Calculated properties

With r2SCAN meta-GGA, we obtain for Cs6CdTl6Sn6 (R-3, #148) a ΔEf of -0.2 eV/atom.